{"compound": "HgCd3Te4", "space_group": "Pmm2", "method": "DFT-PBEsol", "remark": "without LO-TO splitting", "highest optical phonon frequency at Γ [cm^-1]": 153}
{"compound": "cubic BaSrAuBi", "space_group": "F-43m, No. 216", "method": "DFT-PBEsol", "remark": "without LO-TO splitting", "highest optical phonon frequency at Γ [cm^-1]": 102}
{"compound": "hexagonal NiCuAl2", "space_group": "P-6m2, No. 187", "method": "DFT-HSE06", "remark": "without LO-TO splitting", "highest optical phonon frequency at Γ [cm^-1]": 338}
{"compound": "rhombohedral La6MoO12", "space_group": "R-3, No. 148", "system": "+1.5% biaxial strain in the (10-10) plane, other dimensions held", "method": "DFT-r2SCAN", "remark": "without LO-TO splitting", "highest optical phonon frequency at Γ [cm^-1]": 702}
{"compound": "rhombohedral La2PtAl3", "space_group": "R-3m, No. 166", "system": "at 0.5 GPa", "method": "PET-MAD-S 1.6 (machine-learned potential)", "remark": "without LO-TO splitting", "highest optical phonon frequency at Γ [cm^-1]": 295}
{"compound": "orthorhombic MgCdZn2Te4", "space_group": "Amm2, No. 38", "method": "PET-OMAD-S (machine-learned potential)", "remark": "without LO-TO splitting", "highest optical phonon frequency at Γ [cm^-1]": 262}
{"compound": "tetragonal Ca2HgNSb", "space_group": "P4/mmm, No. 123", "method": "DFT-PBEsol", "remark": "without LO-TO splitting", "highest optical phonon frequency at Γ [cm^-1]": 418}
{"compound": "L12 Fe3Ga", "system": "-1% biaxial strain in the (001) plane", "method": "HSE03", "remark": "without LO-TO splitting", "highest optical phonon frequency at Γ [cm^-1]": 278}